Computed values

Calculations on the gas-phase reaction Ru(hfac)2 + H2O → Ru(OH)(hfac) + Hhfac (hfac: hexafluoroacetylacetonato) with PBE0-D3(BJ) yield a transition-state imaginary wavenumber (magnitude) of 895 cm⁻¹, an O-H distance of the breaking bond at the TS of 1.383 angstrom, a Ru-O distance of the breaking bond at the TS of 2.093 angstrom, a transition-state O-H bond length (bond being formed) of 1.099 angstrom and a transition-state Ru-O bond length (bond being formed) of 2.003 angstrom.
With rev-vdW-DF2, we obtain for Au_6 on clean MgO(100) (adsorbed without reacting with the surface) (remark: the same calculation in r2SCAN+rVV10 missed its lab check; a larger cell may hold a lower, longer shape; the flat form isn't level) an energy of the heaped or upright form less the flat-lying form of -0.24 eV.
With RPBE on rescaled r2SCAN geometries, we obtain for a free-standing (110) nanofilm (thickness 0.7 nm) of tantalum (Im-3m) (3 ML, T = 300 K, I ∥ [1-1-1]) (remark: not checked against measurements) a conductance per unit width in the ballistic limit (Fermi energy shifted by -0.2 eV) of 13.0 G₀/nm, a conductance per unit width in the ballistic limit (Fermi energy shifted by -0.1 eV) of 12.6 G₀/nm, a conductance per unit width in the ballistic limit (Fermi energy shifted by +0.1 eV) of 13.5 G₀/nm and a conductance per unit width in the ballistic limit (Fermi energy shifted by +0.2 eV) of 13.3 G₀/nm.
Calculations on dissociation of adsorbed CH3CH(CH3)CH3 into CH3CH(CH2)CH3* and H* on Al-terminated Al3Ta(110) with harmonic transition-state theory on optB88-vdW//rev-vdW-DF2 (remark: the same calculation in rev-vdW-DF2 missed its lab check on barriers) yield a log10 k_fwd (s⁻¹) at 200 °C of -4.4, a log10 k_fwd (s⁻¹) at 300 °C of -1.5, a log10 k_fwd (s⁻¹) at 400 °C of 0.5, a log10 of the reverse rate constant in s⁻¹ at 300 °C, per site at unit coverages of 3.1 and a log10 of the probability of reaction per surface impingement from the gas at 300 °C of -13.2.
With DFT (r2SCAN), we obtain for Si substituting for Mo at the Σ9 (114)[1-10] symmetric tilt grain boundary in bcc Mo (coverage of 1 Si per 0.21 nm² of grain boundary, strained in tension perpendicular to the boundary at 0 K without Poisson contraction, 36-site bicrystal supercell with a smallest lateral dimension of 4.5 Å and boundaries separated by 14 Å) (remark: not checked against measurements; usually a few % past an instability) an ideal strength in tension, taken as the highest normal stress of 26.3 GPa.
With r2SCAN+rVV10, we obtain for single Y atom on freestanding pristine monolayer 1T-HfSe2 (as adsorbed) a net Bader charge of Y of 1.76 e, a nearest-neighbor Y–Se distance of 2.60 angstrom and a nearest-neighbor Y–Hf distance of 3.70 angstrom.
With DFT (PBEsol), we obtain for wurtzite Al0.67Sc0.33N with Ge on 12.5% of the cation sites and compensating vacancies on 4.17% of the cation sites (stress-free, one quasi-random Al24Sc16Ge6N48 cell, uniform polarization reversal through the layered hexagonal structure) (remark: not checked against measurements) a barrier height for polarization switching of 78.3 meV per formula unit, an energy offset of the reversed-polarization state from the starting state, without dopant migration of -0.4 meV per formula unit and a switched charge density along c divided by two (P_s) of 106.2 μC/cm2.
With DFT (r2SCAN), we obtain for an O atom (bonded to 1 Ga and 3 Zn; 3.55 Å from the defect) at an O vacancy holding two H (charge +2; as one H on metal and a hydroxyl; the missing O was bonded to 3 In and 1 Ga; nearest metals In at 2.1 Å, In at 2.2 Å, Ga at 2.3 Å, In at 2.4 Å and Ga at 3.4 Å) in amorphous-phase InGaZnO4 (remark: such values missed their lab check; a learned potential made the glass) a C_Q(¹⁷O) of 3.99 MHz and an EFG asymmetry parameter η of 0.70.
With ωB97M-V//ωB97X-D3(BJ), we obtain for gaseous Ni(EtCp)F (name: (ethylcyclopentadienyl)fluoronickel) (remark: the singlet is spin-contaminated, so the true gap is probably about twice this) a ΔE_elec(singlet − triplet) of 0.54 eV.
With PBE0-D3(BJ)//ωB97X-D3(BJ), we obtain for gaseous Ir(OH) (name: hydroxoiridium) (remark: not checked against measurements; a ground state's spin is unsure; not a one-electron transition, so may not be a spectrum's first strong band) a vertical detachment energy of the anion of 1.40 eV.
Calculations on the reaction [C5H7O2]* + MoO2Cl2 → Cl* + [C5H7O2]MoO2Cl at a full inhibitor layer of acetylacetone (enol) (bound by Hacac + NH2* → C5H7O2* + NH3; 3.4 per nm²) on a-Si3N4 surface bearing 4.3 NH2 groups and 4.3 NH groups per nm² (1.16 nm² supercell, gas pressure 10 Pa) with transition-state theory on r2SCAN+rVV10 (remark: not checked against measurements; a higher saddle may lie on the way; its edge-sharing tetrahedra may be unusually reactive; one patch of a glass that a learned potential made; the slab has a lower form; with estimated vibrations) yield a log10 of the site-normalised net rate (s⁻¹) at 250 °C, parallel reactions not considered of -25.4, a log10 of the site-normalised net rate (s⁻¹) at 400 °C, parallel reactions not considered of -19.8 and a log10 of the site-normalised net rate (s⁻¹) at 550 °C, parallel reactions not considered of -16.2.
With transition-state theory on ωB97M-V//r2SCAN+rVV10, we obtain for the reaction O-H* + MoCl5 → O-MoCl4* + HCl at a full inhibitor layer of bis(dimethylamino)dimethylsilane (bound by SiMe2(NMe2)2 + H* → SiC4H12N* + C2H7N; 2.3 per nm²), less one molecule per cell, on hydroxylated monoclinic ZrO2(-111), with 4.5 bridging OH per nm² (1.33 nm² cell, gas at 10 Pa) (remark: not checked against measurements; with estimated vibrations) a log10 of the site-normalised net rate (s⁻¹) at 250 °C, parallel reactions not considered of -5.3, a log10 of the site-normalised net rate (s⁻¹) at 400 °C, parallel reactions not considered of -1.1 and a log10 of the site-normalised net rate (s⁻¹) at 550 °C, parallel reactions not considered of 1.6.
With r2SCAN+rVV10//rev-vdW-DF2, we obtain for the reaction CH2N(CH2)CHC(a) → CH2N(CH)CHC(a) + H(a) on δ-Ni2Si(100), Ni termination, b < a < c axis convention (remark: the same calculation in rev-vdW-DF2 missed its lab check) an energy barrier for the surface reaction from the adsorbed initial state of 0.83 eV.
Calculations on the reaction producing Ga(OH)3(H2O) plus InCl(OH)2(H2O) from In(OH)2(OGa(OH)2(H2O))(H2O) and HCl in aqueous medium (1 M undissociated species in pure water, implicit solvent only) with PBE0-D3(BJ)/SMD//B3LYP-D4 (remark: checked against only a few measurements) yield a Gibbs free energy of reaction at 25 °C of -56.2 kJ/mol.
With r2SCAN+rVV10, we obtain for single Mo atom on freestanding pristine monolayer 1T-HfSe2 (at the saddle point for penetration through the sheet) an energy required to deform the sheet of 4.19 eV.
Calculations on an O atom (bonded to 1 In and 2 Ga; 3.47 Å from the defect) at interstitial H (charge -1; as a hydroxyl; nearest metals Zn at 2.5 Å, Zn at 2.5 Å, Zn at 2.5 Å, Ga at 3.2 Å and Ga at 3.2 Å) in amorphous In-Ga-Zn oxide (In:Ga:Zn = 1:2:1) with HSE06 on r2SCAN geometries (remark: such values missed their lab check; a learned potential made the glass; metals trap two of the electrons, and in HSE06 such forms are almost never as stable as charge +1; includes a lasting rearrangement of the glass) yield a C_Q(¹⁷O) of 5.98 MHz.